DFT results

formula & space group & case & method & remark & result \\
\hline
FeCo$_{2}$Ni & P2/m & - & r2SCAN+SOC & - & mean density of states in a window of roughly ±0.2 eV centred on E$_{F}$ 0.710 states/eV per atom; maximum local spin moment 2.852 Bohr magnetons; maximum absolute local orbital moment 0.069 Bohr magnetons \\
antimony oxychloride & P4/nmm & - & sX-LDA & - & calculated lowest direct bandgap 3.268 eV \\
Rb2Sn2O3 & R-3m & - & PBE0@PBE & - & calculated lowest direct bandgap 2.341 eV \\
TiVGe$_{2}$ & Pmm2 & biaxially strained by -1.5% in the (100) plane & PBEsol & - & mean atomic volume 14.7 Å^3/atom \\
GdFeGe$_{2}$ & Cmcm & - & HSE06 & doubtful: it relaxed to a cell whose proportions differ from the given one's by over 8% & calculated band gap 0.00 eV \\
Fe$_{2}$Co$_{3}$ & P3m1 & -1% uniaxial deformation along [0001] & EAM (force field) & - & elastic strain energy 0.950 meV/atom; uniaxial normal stress (compression negative) -2.713 GPa \\
ordered Hg$_{0.5}$Cd$_{0.5}$Se$_{0.5}$Te$_{0.5}$ & R3m & - & r2SCAN & - & crystal density 6.660 g/cc; average nearest-neighbor distance 2.709 Å; lattice parameter a 4.514 Å; length of lattice vector c 22.02 Å; mean Cd-site bond distance (CN = 4) 2.765 Å \\
silicon disulfide & C2/m & - & B3LYP & - & calculated lowest direct bandgap 2.287 eV \\
CoZn$_{2}$Ge & P6$_{3}$/mmc & - & vdW-DF-C09 & - & mean density of states in a window of roughly ±0.2 eV centred on E$_{F}$ 0.267 states/eV per atom \\
bcc tantalum & - & - & r2SCAN & - & mean density of states in a window of roughly ±0.2 eV centred on E$_{F}$ 1.280 states/eV per atom; average Fermi velocity 6.123 10⁵ m/s; relative energy vs. the Pm$\bar{3}$n polymorph -11.26 meV/atom \\
Zr2IrNi3Si4 & P-4m2 & - & r2SCAN & - & mean atomic volume 14.0 Å^3/atom \\
ordered Rb$_{1.5}$KLi$_{0.5}$As & R$\bar{3}$m & at the lattice parameters of Rb$_{3}$K$_{2}$LiSb$_{2}$ & r2SCAN & - & average electron effective mass 0.15 mₑ \\
C7H4Br2O & P21/m & - & r2SCAN+D3(BJ) & - & calculated band gap 2.00 eV \\
In$_{6}$TeSe$_{2}$S$_{3}$ & P3m1 & - & SCAN0 & - & calculated lowest direct bandgap 1.497 eV; median of the optical transition energies 5.885 eV \\
AuCd2 & Immm & - & PBEsol & - & formation enthalpy -0.12 eV atom⁻¹ \\
V$_{2}$Mn & P$\bar{3}$m1 & - & LDA & - & mean density of states in a window of roughly ±0.2 eV centred on E$_{F}$ 0.691 states/eV per atom \\
TlAlPAs & I4$_{1}$md & - & r2SCAN & - & crystal density 6.730 g/cc; average nearest-neighbor distance 2.549 Å; lattice parameter a 5.435 Å; length of lattice vector c 11.27 Å; mean Tl-site bond distance (CN = 5) 2.778 Å \\
CdZr$_{2}$Mo & P4/mmm & - & HSE06 & - & calculated band gap 0.00 eV \\
LaY2Sc3O9 & Cm & - & r2SCAN & - & calculated band gap 3.81 eV \\
VPt & P4/mmm & - & mTASK & - & mean density of states in a window of roughly ±0.2 eV centred on E$_{F}$ 0.522 states/eV per atom; average Fermi velocity 5.680 10⁵ m/s \\
Ba$_{4}$O$_{3}$ & R$\bar{3}$m & at a pressure of 4 GPa & mBEEF & - & mean atomic volume 24.3 Å^3/atom \\
SnPbMg$_{2}$Se$_{2}$Te$_{2}$ & P3m1 & biaxially strained by -2% in the (0001) plane & r2SCAN & - & mean atomic volume 31.2 Å^3/atom \\
Mg2AgAuSe4 & Cmmm & - & AM05 & - & calculated band gap 0.00 eV \\
Y2C3N6 & R-3c & +2.4% biaxial strain in the (0001) plane & r2SCAN & - & mean atomic volume 16.8 Å^3/atom \\
Ti4MoGeSi2 & Imm2 & +1.2% biaxial strain in the (001) plane & HSE06 & - & mean atomic volume 15.1 Å^3/atom \\
Mg$_{2}$Cu$_{3}$ZnS$_{6}$ & P2/m & - & r2SCAN & - & calculated band gap 0.00 eV \\
NpSO$_{5}$ & - & sheet, both in-plane lattice constants changed by +1.2% & r2SCAN & - & maximum local spin moment 1.127 Bohr magnetons \\
Sc$_{2}$PdCu & Fm$\bar{3}$m & - & RPA@r2SCAN & - & formation enthalpy -0.60 eV atom⁻¹ \\
Mg3SnSe2Te2 & R3m & - & Hartree-Fock & - & calculated band gap 5.14 eV \\
ordered Mg$_{2}$PdGa$_{0.5}$Al$_{0.5}$ & P$\bar{6}$m2 & - & HSEsol & - & mean density of states in a window of roughly ±0.2 eV centred on E$_{F}$ 0.228 states/eV per atom \\
LuCr$_{2}$AlO$_{6}$ & R3 & - & PBEsol+DMFT & - & long-time d-shell moment in the paramagnet (maximum over sites) 2.919 Bohr magnetons; max. instantaneous d moment 3.061 Bohr magnetons \\
TiRu4Al3 & P4/mmm & - & mBEEF & doubtful: it includes the strain energy of another functional's geometry & formation enthalpy -0.87 eV atom⁻¹ \\